Computed values

Q: What does DFT-PBEsol give for Ag2P2Zr (space group P-3m1, No. 164) (remark: without LO-TO splitting)?
A: The highest Γ-point phonon frequency is 297 cm^-1.

Q: What does optB88-vdW give for Ga2SeS2 (space group Cm) (remark: doubtful: it includes the strain energy of another functional's geometry)?
A: The mixing enthalpy with respect to Cm Ga2S3 and Cm Ga2Se3 is 4.130 meV atom⁻¹.